Calculations on Ba₂UMoO₆ (Fm3̄m, cubic) with r2SCAN+U yield an electron density-of-states effective mass of 2.5 m_0, a 300 K effective density of conduction-band states NC of 9.7e+19 per cm³, an energy distance to the next-lowest conduction band with the same spin orientation of 0.19 eV, a hole effective mass of 1.2 m_0, a hole density-of-states effective mass of 2.4 m_0 and a valence-band effective DOS at 300 K of 9.6e+19 per cm³.
Calculations on CuInI₄ (I4̄, tetragonal) with r2SCAN+rVV10 yield an energy above the convex hull of 0.0 meV/atom, a cohesive energy (E_coh) of 2.57 eV atom⁻¹, a mass density of 5.09 g/cm³ and a formation energy with SOC of -0.464 eV atom⁻¹.